{"compound": "chalcopyrite MgSnAs2", "system": "(110) surface plane", "method": "RPBE", "adsorption energy of C by RPBE [eV]": 3.78}